When a Zn atom (bonded to 3 O; to 4 O without the defect; 3.45 Å from the defect) at an O vacancy holding one H (charge +1; as H on metal; the missing O was bonded to 1 In, 1 Ga and 2 Zn; nearest metals Zn at 1.9 Å, In at 2.0 Å, Ga at 2.9 Å, Zn at 3.5 Å and Zn at 3.6 Å) in amorphous oxide with a metal composition of In:Ga:Zn = 5:1:6 is calculated with LAK on r2SCAN geometries (remark: such values missed their lab check; a learned potential made the glass; includes a lasting rearrangement of the glass), the nuclear quadrupole coupling constant C_Q of ⁶⁷Zn is 52.7 MHz.
We ran r²SCAN on wurtzite GaN alloyed with Ca and Ta at 25% and 12.5% of the cation sites, respectively (stress-free, one quasi-random Ga30Ca12Ta6N48 cell, single domain) (remark: the same calculation in r2SCAN+rVV10 missed its lab check; functionals disagree widely) and found that its piezoelectric strain coefficient d33 is 4.1 pm/V and its thin-film piezoelectric coefficient d33,f along c, substrate-clamped is 0.41 pm/V.
We ran PBEsol on rescaled r2SCAN geometries on a free-standing 0.79 nm diameter [001] nanowire of TiSi2 in Fddd (with a the shortest axis and c the longest, 30 atoms per repeat, as Ti10Si20) (remark: this method missed its lab check on elements' work functions; partly reconstructed from the ideal cut; counted from a Fermi level inside its gap) and found that its WF is 3.98 eV.
We ran RPBE//r2SCAN+rVV10 on the reaction SiH2* → SiH* + H* (decomposition of an adsorbed fragment; the group's H moves to a surface Si atom that is two bonds from its site) bridging the two atoms of one dimer (Si and Si) on Si(001)-(2×1), otherwise clean, 1 subsurface Ge atom under the site (2.36 nm² cell) (remark: not checked against measurements; the path was followed in a higher electronic state) and found that its energy of the products relative to the reactants is 0.20 eV.